compound  symmetry  functional  remark  result
SSe2Sn5Te2  R3m, #160  HSE06 hybrid DFT  doubtful: the cells may differ in a second way, such as a distortion that only some of them made, so their differences needn't come from the stated change  calculated smallest direct gap 0.326 eV
In2AlGaSe4  Cm  PET-OMAD-S+D3(BJ) (machine-learned potential)  doubtful: it relaxed to a cell whose proportions differ from the given one's by over 8%  transverse speed of sound in a polycrystal 1.697 km/s; elastic Debye temperature 195.8 K